Simulation summary

formula & case & theory & remark & quadrupole coupling C_Q of ¹⁷O [MHz] \\
\hline
InGaZnO4 quenched into the amorphous state at 270 K ps⁻¹ & O atom (bonded to 2 Ga and 1 Zn; 3.16 Å from the defect) at an O vacancy (charge 0; the missing O was bonded to 1 In and 3 Zn; nearest metals In at 1.4 Å, Zn at 1.7 Å, Zn at 2.1 Å, Zn at 2.4 Å and Ga at 3.7 Å) & HSE06 on r2SCAN geometries & such values missed their lab check; a learned potential made the glass; the sign means little, as η is near 1 & -2.56 \\